formula, symmetry, system, theory, result
NbWGeSi3, No. 38, biaxially strained by +2.4% in the (100) plane, DFT (PBEsol), density of states N(E) averaged over approximately EF ± 0.2 eV 0.279 states/eV per atom; E_strain 24.63 meV atom⁻¹; half-trace of the in-plane stress tensor (compression negative) 10.91 GPa
Ti6C5, No. 12, -, PET-OMAD-S (machine-learned potential), cell volume per atom 10.9 A^3/atom
Rb2Zn3GeAs4, No. 21, biaxially strained by -1% in the (001) plane, DFT (PBEsol), lattice parameter a 5.698 Å; b-axis length 14.41 Å; lattice parameter c 5.796 Å; crystallographic density Dx 5.160 g/cm³; mean nearest-neighbour (NN) spacing 2.718 Å; d_min(Zn–first shell) 2.543 Å
Ga5AlAs6, No. 157, -, DFT (PBEsol), electron effective mass m* 0.05 mₑ